Simulation summary

Within r²SCAN, a Ga atom (bonded to 4 O; 3.61 Å from the defect) at an O vacancy (charge 0; the missing O was bonded to 3 In; nearest metals In at 1.7 Å, In at 2.1 Å, In at 2.4 Å, Ga at 2.9 Å and Ga at 3.5 Å) in amorphous InGaZnO4 (cooled at 3 K/ps) (remark: such values missed their lab check; a learned potential made the glass) is found to have a C_Q (e²qQ/h) of ⁷¹Ga of 12.1 MHz and a η<sub>Q</sub> of 0.22.